Calculated properties

## FeMoPBi in Pm
vdW-DF-C09 results
net magnetic moment μ: 0.24 μB/atom

## NbMnCo in Amm2
DFT-PBE results
net magnetic moment μ: 0.15 μB/atom